According to r²SCAN, AgCrS₂ (R3m) has an energy separation to the next valence band of the same spin of 0.00 eV.
According to r2SCAN with spin–orbit coupling, Ba3Rh(BO3)3 (R-3) has a VB spin splitting of 0.00 meV, a spin-splitting coefficient αVB of 0.00 eV Å, a SOC-induced conduction-band spin splitting of 0.00 meV and a CB spin-splitting coefficient α of 0.00 eV Å.
At the r²SCAN level, MnTi2Te4 (C2/m) shows a Mn 3d PDOS at EF (states/eV/Mn atom) of 0.081, a Ti 3d PDOS at EF (states/eV/Ti atom) of 0.51, a Te 5s PDOS at EF (states/eV/Te atom) of 0.002 and a Te 5p PDOS at EF (states/eV/Te atom) of 0.13.
According to r2SCAN+rVV10, CuPdTe₄ (P2/m) has an average Bader volume of Cu of 13.5 Å^3, an average Bader volume of Pd of 18.2 Å^3 and an average Bader volume of Te of 31.5 Å^3.
At the r²SCAN level, V4GeC2P (P-6m2) shows a C 2p orbital occupancy per atom of 3.3, an occupied C 2p band center relative to the Fermi level of -4.68 eV, a P 3p orbital occupancy per atom of 3.6 and an occupied P 3p band center relative to the Fermi level of -4.56 eV.
According to r2SCAN with spin–orbit coupling, Rb₂KAu₃As₂ (R3̄m) has a r2SCAN Eg w/ SOC of 1.26 eV.
According to r²SCAN, MnFePd₆ (P4/mmm) has a spectral width of the hyperbolic regime of 0.00 eV and an interband ε2 averaged over 800–2500 nm of 37.
According to r2SCAN+rVV10 shifted to the HSE06 gap, KAg₂Zn₂Cl₇ (R32) has a direct optical absorption onset E_onset at 1 μm⁻¹ of 4.64 eV, a theoretical E_onset − Eg of 0.04 eV, a direct optical absorption onset E_onset at 10 μm⁻¹ of 5.79 eV, a linear absorption coefficient (direct transitions, 589 nm) of 0.00 per μm and an ideal PCE at 0.5 μm absorber thickness (direct transitions only) of 0.0 %.
At the r2SCAN+rVV10 level, TlAgBeBr₄ (P2₁/m) shows a formation energy per atom of -0.88 eV atom⁻¹.
According to r²SCAN, SrPd₄Al₆ (P6̄m2) has an unscreened free-electron (Drude) plasma energy of 5.11 eV, a smallest principal Drude plasma energy ħω_p of 3.83 eV, a lowest-energy plasmon of 2.94 eV, a width of the transparency window above the plasmon of 0.00 eV, a −Re(ε)/Im(ε) at a wavelength of 633 nm of 0.88 and an αs (opaque sample) of 30 %.
According to r²SCAN, Ti₂Mn₂CoRhSi₂ (P4̄m2) has a magnetic moment of 0.00 Bohr magnetons per atom.
According to r²SCAN, Y2ScGe2 (Immm) has a D(EF) of 0.42 per eV per atom.
According to r2SCAN with spin–orbit coupling, C₂H₆N₂O (P2₁2₁2₁) has a VB spin splitting of 0.00 meV and a SOC-induced conduction-band spin splitting of 0.00 meV.
At the r²SCAN level, YHfAl (P4/nmm) shows an unscreened free-electron (Drude) plasma energy of 2.71 eV, a smallest principal Drude plasma energy ħω_p of 2.31 eV, a lowest-energy plasmon of 14.05 eV, a −Re(ε)/Im(ε) at a wavelength of 633 nm of 0.44, an αs (opaque sample) of 43 % and a luminous transmittance of a 10 nm thick film of 36 %.
At the r²SCAN level, Cu12Zn3Ge (P4/mmm) shows a spectral width of the hyperbolic regime of 0.00 eV and an interband ε2 averaged over 800–2500 nm of 25.
At the r2SCAN+rVV10 shifted to the HSE06 gap level, Ba₅Ga₄Se₁₀ (Fmm2) shows a direct optical absorption onset E_onset at 1 μm⁻¹ of 3.19 eV, a theoretical E_onset − Eg of 0.35 eV, a direct optical absorption onset E_onset at 10 μm⁻¹ of 3.37 eV, a linear absorption coefficient (direct transitions, 589 nm) of 0.00 per μm and an ideal PCE at 0.5 μm absorber thickness (direct transitions only) of 2.8 %.
According to r²SCAN, Fe₂Pt₂Cu₃ (C2/m) has a relative change in magnetic moment per unit volumetric strain, (dM/M)/(dV/V) of 0.32 and a bulk modulus B of 185 GPa.
According to r²SCAN, Ni₆SnSb (P4/mmm) has a theoretical energy gap of 0.00 eV.
At the r²SCAN level, Sc₂CoAgGa₄ (Amm2) shows an elastic tensor component C11 of 153 GPa, an elastic tensor component C12 of 104 GPa, an elastic tensor component C13 of 63.3 GPa, an elastic tensor component C22 of 168 GPa, an elastic tensor component C23 of 53.9 GPa and an elastic tensor component C33 of 183 GPa.
At the r2SCAN+rVV10 level, W₃Te₄Se₂ (P3m1) shows a ρ of 9.14 g/cc.
According to r²SCAN, Y₂Ni₃Sn₅ (Cmc2₁) has a volume of 20.0 Å³/atom.
At the r2SCAN+rVV10 level, AuGa₂Te₄ (P4̄2m) (remark: metallic, and in good metals electrons carry most of the heat) shows a Pugh's ratio B/G of 3.00, a speed of longitudinal sound waves of 2.95 km s⁻¹, a sound velocity vT (shear mode) of 1.42 km s⁻¹, an average acoustic velocity of 1.59 km s⁻¹, a Debye temperature TD of 152 K and a minimum phonon thermal conductivity of 0.33 W/m·K.
According to r2SCAN+rVV10, Co₂PdSe₆ (C2/m) has a Re(ε) at 633 nm of 3.1 and an imaginary relative permittivity (2nk) at 633 nm of 18.
According to r²SCAN, Fe₂Rh₃Ir₄ (C2/m) has an absolute local spin moment on Fe including SOC of 3.28 μB.
According to r²SCAN, Sc₄Ag₂InGa (R3̄m) has a volume of 20.3 Å³/atom.
According to r²SCAN, CaYMg17 (R3m) has an elastic tensor component C11 of 77.5 GPa, an elastic tensor component C12 of 20.8 GPa, an elastic tensor component C13 of 16.8 GPa, an elastic tensor component C33 of 81.2 GPa, an elastic tensor component C44 of 24.7 GPa and an elastic tensor component C14 of -1.4 GPa.
According to r2SCAN+rVV10, C₁₂H₁₃NO₄S (P1̄) has an E_above_hull of 230 meV/atom, an energy of cohesion of 4.85 eV atom⁻¹ and a ρ of 1.58 g/cc.
At the r2SCAN+rVV10 level, Cs₃NaAg₂Bi₂ (Pm) shows a me*[010] of 0.24 mₑ, an effective mass of electrons along the crystallographic c axis of 0.31 mₑ and an effective mass of electrons normal to the (100) plane of 0.37 mₑ.
According to r²SCAN, Ta₉W (P2₁/m) has a theoretical energy gap of 0.00 eV.
At the r2SCAN+rVV10 level, C₂H₁₀ClFeN₆O₃S₂ (P1̄) shows a dNN(O–H) of 0.97 angstrom, a dNN(N–H) of 1.01 angstrom, a dNN(O–N) of 1.16 angstrom, a dNN(C–N) of 1.32 angstrom, a dNN(Fe–N) of 1.66 angstrom and a dNN(C–S) of 1.74 angstrom.
At the r2SCAN+rVV10 level, Rb₄CrNp₃S₈ (R3̄m) shows a Cr 3d PDOS at EF (states/eV/Cr atom) of 0.62, a Np 6d PDOS at EF (states/eV/Np atom) of 0.047, a Np 5f PDOS at EF (states/eV/Np atom) of 0.36 and a S 3p PDOS at EF (states/eV/S atom) of 0.073.
According to r²SCAN, Ni₃CuAl₄ (P4/mmm) has a wavelength of the dip in R(λ) of 670 nm and a dip reflectivity R_dip of 36 %.